Calculated properties

Q: What does r2SCAN meta-GGA give for SnFe3Ge2 [P-6m2] (no spin) (remark: doubtful: it includes the strain energy of another functional's geometry)?
A: The energy difference E − E(FM start) is 686.9 meV per Fe atom.

In experiments on SrZrO3 (Pnma), the static permittivity is 38 (ceramic, 293 K, at 1 MHz).
Task: estimate the DFT (PBEsol) result for SrZrO3 [Imma].
Answer: εs 43.3

Task: estimate the PET-OMAD-S (machine-learned potential) result for ordered CsCl₀.₅Br₀.₅ [P4mm].
Answer: cell volume per atom 35.8 Å³ per atom

Task: estimate the PET-OMat-S (machine-learned potential) result for AlLuN₂ [P4/mmm].
Answer: bulk modulus K 192 GPa

Q: What does DFT (PBEsol) give for InAlPAs [Pmm2] (-2% uniaxial strain along [100])?
A: The directional harmonic mean hole mass ⟨1/mh*⟩⁻¹ is 0.177 mₑ, the strain energy Es is 2.974 meV/atom and the stress along the uniaxial loading direction (positive for tension) is -1.981 GPa.

Task: estimate the r²SCAN+rVV10 result for B20 cobalt monosilicide [P2₁3].
Answer: cell volume per atom 10.5 Å³ per atom

Q: What does MACE-MPA-0 (machine-learned potential) give for Zr₂CaBaO₆ [Cmcm] (remark: without LO-TO splitting)?
A: The ω_max(Γ) is 734 cm-1.

Task: estimate the optB88-vdW result for MoTiTa₂S₈ [Pmm2] (+1% biaxial strain in (010), no Poisson relaxation).
Answer: density of states N(E) averaged over approximately EF ± 0.4 eV 0.638 states/eV per atom, strain energy Es 3.106 meV/atom and mean in-plane stress σ∥ (positive = tensile) 2.386 GPa

Q: What does r2SCAN meta-GGA give for PdCo2Pt3Ni2 [P4mm]?
A: The net spin moment is 0.90 μB per atom.

Task: estimate the r2SCAN meta-GGA result for NbZrBaKO₆ [F4̄3m] (with the lattice vectors of KBaTiNbO₆).
Answer: electron band mass 0.48 mₑ

Task: estimate the PET-OMat-S (machine-learned potential) result for CoNi3Ge2Si2 [P4mm].
Answer: cell volume per atom 12.3 Å³ per atom

Q: What does DFT (PBE) give for a freestanding sheet of BiPSeTe₂?
A: The electron band mass is 0.09 mₑ.